Calculated properties

compound & system & method & remark & thermodynamically stable charge state for all Fermi levels in the In0.5Ga0.5As gap [e] \\
\hline
Zn on Ga's site near the interface of Al2O3 on cation-terminated In0.5Ga0.5As(001) & 3.4 Å into the In0.5Ga0.5As from interface 1, the upper cation-terminated (001) face of In0.5Ga0.5As against Al2O3 & TASK & one site in one model; shallow levels aren't counted & -1 \\